Computed values

Calculations on TiSiN2O in Cc with PBEsol yield an a-axis lattice constant of 9.548 Å, a b-axis length of 5.806 Å, a cell parameter along the c axis of 5.087 Å and a lattice angle β of the conventional cell of 90.11 degrees. With revPBE, we obtain for a 2D form of 1T-CrTe2 in P-3m1 (4-layer) a magnetic moment of 0.8 Bohr magnetons per atom. Calculations on a 2D form of 1T-PtSSe (thickness 1 layer) with PBEsol (remark: doubtful) yield an ionization potential of 6.3 eV. Calculations on ordered Mo0.5W0.5FeGa2Ge2 in I-42m with LDA (VWN) yield an average DOS within approximately ±0.4 eV of the Fermi level of 0.714 states/eV per atom, a spin polarization around the Fermi energy of -22.99 % and a maximum site-projected spin moment of 1.578 μ_B. Calculations on the Ag-Cu-Al compound Ag2CuAl in Cm with r2SCAN yield an a-axis lattice constant of 9.526 Å, a b-axis length of 2.964 Å, a cell parameter along the c axis of 4.561 Å, a density ρ of 8.404 g/cc, an avg. NN distance rNN of 2.612 Å and a lattice angle β of the conventional cell of 110.0 degrees. With HSE06, we obtain for a (11-20) slab of GaIn2PAs2 in P3m1 (4.2 Å thick film) an ionization potential of 5.6 eV. Calculations on the S_Cl defect in potassium chloride (KCl) in Immm ((110)-oriented, in-plane biaxial strain of -1%, 1 of 16 sites doped) with PBEsol (remark: doubtful) yield a maximum site-projected spin moment of 0.750 μ_B. With LDA, we obtain for a 2D form of cadmium chloride (CdCl2) in R-3m (5-layer) an ionization potential of 8.1 eV.